First-principles data

- NaTaWN4 (P21): r2SCAN total magnetic moment per atom 0.00 μB per atom
- CuOsO3 (C2/m): r2SCAN+U total magnetic moment per atom 0.00 μB per atom
- orthorhombic SnTe$_{4}$Zn$_{2}$ (Pmn2$_{1}$): r2SCAN+rVV10 total magnetic moment per atom 0.00 μB per atom
- orthorhombic Ga$_{3}$Mg$_{4}$Mn$_{3}$ (Pmma): r2SCAN total magnetic moment per atom 0.00 μB per atom
- hexagonal Al$_{2}$HfTe$_{5}$ (P-6m2): r2SCAN+rVV10 total magnetic moment per atom 0.00 μB per atom
- monoclinic FeMn$_{2}$O$_{9}$Sr$_{2}$Y (P2$_{1}$/c): r2SCAN+U (remark: the magnetic order is undecided) total magnetic moment per atom 0.00 μB per atom
- orthorhombic MgMnNiO$_{4}$ (Pmma): r2SCAN+U total magnetic moment per atom 0.00 μB per atom
- Si3B4 (Pm): r2SCAN total magnetic moment per atom 0.00 μB per atom